Simulation summary

Cs5BaMg6Mn6Bi12 (No. 25)
functional: r2SCAN
enthalpy of formation: -0.42 eV per atom